Na3Ce2NpN6 (space group C2/m)
functional: DFT-r2SCAN
volume: 15.1 Å³ per atom

Pt3P2S8 (space group P-3m1)
functional: r2SCAN shifted to the HSE06 gap + SOC
refractive index at 589 nm (across c): 2.64
refractive index at 589 nm (along c): 2.78

Mg2 Pt2 Y1 (space group Cmc21)
functional: DFT-r2SCAN
unscreened plasma energy of free electrons: 3.77 eV
least unscreened plasma energy over polarisations: 3.67 eV
lowest plasmon: 9.91 eV
plasmonic quality −ε1/ε2 at 633 nm: 0.67
sunlight absorbed by an opaque piece: 35 %
daylight through a 10 nm film: 32 %

Co3 Cu1 Ge4 La2 (space group P-4m2)
functional: DFT-r2SCAN
formation energy: -0.48 eV per atom

Bi1 Co1 O6 Sb1 (space group P42nm)
functional: r2SCAN+U
electrons per atom (filled shells, Bi 6s): 1.0
band centre from the Fermi level (filled shells, Bi 6s): -9.87 eV
electrons per atom (filled shells, Bi 6p): 1.1
band centre from the Fermi level (filled shells, Bi 6p): -5.08 eV
electrons per atom (filled shells, Co 3d): 7.1
band centre from the Fermi level (filled shells, Co 3d): -2.44 eV

KPuSe2 (space group R-3m)
functional: DFT-HSE06
computed band gap: 1.62 eV

Sr1 Zn11 (space group I41/amd)
functional: DFT-r2SCAN
states at the Fermi level per eV per atom of its element (Sr 4d): 0.40
states at the Fermi level per eV per atom of its element (Zn 3d): 0.004

Ir4 Sc5 Sn1 (space group P4/mmm)
functional: DFT-r2SCAN
mean Bader charge (Sc): 1.59 e
mean Bader charge (Ir): -1.73 e
mean Bader charge (Sn): -1.02 e